DFT results

According to HSE06-D3(BJ)//r2SCAN+rVV10, the reaction [C4H11N]* + MoO2Cl2 → [C4H11N]·MoO2Cl2 at a full inhibitor layer of butylamine (bound by BuNH2 → C4H11N*; 1.7 per nm²) on amorphous Si3N4 with 4.3 NH2 and 4.3 NH per 100 Å² of surface (1.16 nm² cell) (remark: not checked against measurements; its edge-sharing tetrahedra may be unusually reactive; one patch of a glass that a learned potential made; the slab has a lower form) has a reaction energy from the separated reactants to the adsorbed products of -1.66 eV and a reaction energy from the separated reactants to the separated products of -0.29 eV. At the HSE06 level, N on Ge's site next to P on Ge's site in diamond-cubic Ge [Fd-3m] (at the measured lattice, charge 0, C3v symmetry, local vibrational mode: the 3rd highest of 3) shows a harmonic wavenumber for a supercell of 64 lattice sites with single-k-point sampling of 311 1/cm. At the rev-vdW-DF2 level, Al(N(CH3)2)2Cl* on γ-TiAl(110) with Al termination shows a change in zero-point energy upon adsorption of 0.05 eV, an adsorbate net charge from Bader charge analysis of -1.07 e, a work function change upon adsorption at one adsorbate per 1.37 nm² of -0.29 eV and a highest harmonic wavenumber of the adsorbate of 3010 1/cm. According to PBE0-D3(BJ)//ωB97X-D3(BJ), the SiCl3 + rearranged OAc⁺ + 2e⁻ channel in the electron ionization of gas-phase SiCl3(OAc) (remark: not checked against measurements) has a 0 K thermochemical threshold energy of 12.53 eV. At the HSE06 on r2SCAN geometries level, an O atom (bonded to 1 Ga and 2 Zn; 3.14 Å from the defect) at interstitial H (charge -1; as H on metal; nearest metals Zn at 1.7 Å, In at 1.8 Å, Zn at 2.6 Å, Ga at 3.2 Å and Zn at 3.2 Å) in a-In–Ga–Zn–O with cation ratio In:Ga:Zn = 1:1:4 (remark: such values missed their lab check; a learned potential made the glass; usually not the lowest form at this charge) shows a ¹⁷O C_Q of 3.86 MHz. According to one-shot HSE06 on r2SCAN+rVV10 orbitals and geometries, a free-standing (101) film of 8 cation layers cut from polar orthorhombic (Pca21) Hf0.5Zr0.5O2 (polar axis c, Hf and Zr in alternate planes, with 4 H2O taken up on each face per 37 Å² cell) (remark: not checked against measurements; it may have no barrier to the lower form; some molecules are loosely bound and turn easily; sensitive to the arrangement of H; only metastable; the k-mesh can miss a band edge) has an ionization energy (IE) of the surface toward which the polarization points of 4.52 eV and an ionization potential of the negatively polarized surface of 6.76 eV. According to ωB97M-V//ωB97X-D3(BJ), Y(SiH3)Cl2 → Y(SiH3)Cl + Cl (gas phase) (remark: not checked against measurements) has a D_0 of 5.42 eV. At the PBE0-D3(BJ)/SMD//B3LYP-D4 with 12 explicit outer waters level, the displacement of H2O from [PdCl3(H2O)]⁻ by Cl⁻ to form [PdCl4]²⁻ in water (remark: the same calculation in ωB97M-V/SMD missed its lab check; the method's mean absolute error on like measurements is 2.2 log units) shows a common logarithm of the equilibrium binding constant at 25 °C of -2.3.